Calculated properties

We ran r2SCAN+rVV10 on a wurtzite Al0.67Sc0.33N(0001) thin-film capacitor with its top and bottom Mo(110) electrodes shorted together (8 cation planes thick, ordered alloy with zigzag chains of the rarer cation, bcc Mo strained to fit the film, abrupt single-domain model, with 1 N added for each outermost cation at its top interface, polarized toward the top interface, at the interface that the polarization points away from) (remark: not checked against measurements) and found that its density of atomic contacts across the interface between film-side N and electrode-side Mo is 19.3 per nm², its shortest distance from a film nitrogen atom to an electrode molybdenum atom is 2.06 Å, its mean contact distance between the film's nitrogen and the electrode's molybdenum atoms is 2.32 Å, its density of atomic contacts across the interface between film-side Al and electrode-side Mo is 14.5 per nm², its shortest distance from a film aluminum atom to an electrode molybdenum atom is 2.66 Å and its mean contact distance between the film's aluminum and the electrode's molybdenum atoms is 2.96 Å.